DFT results

When a Zr atom (in C2H7NOZr; bonded to O and N, and to 3 O of the surface) of the adsorbed product of the step (O)2Zr(NMe2)2* + H2O → (O)2Zr(NMe2)(OH)* + HNMe2 (earlier: Zr(NMe2)4 binds at O-H and loses NMe2 as HNMe2, then the grafted group loses NMe2 as HNMe2 to another O-H) on hydroxyl-covered monoclinic ZrO2(-111) with a bridging OH density of 4.5 × 10¹⁴ cm⁻² (coverage = 0.75/nm2) is calculated with HSE06 ΔSCF on r2SCAN+rVV10 geometries (remark: not checked against measurements; the product may have lower forms; less sure for a transition metal in a compound), the core-level Zr 3d5/2 binding-energy shift (relative to Zr bonded to 4 N in gaseous Zr(NMe2)4) is 0.52 eV.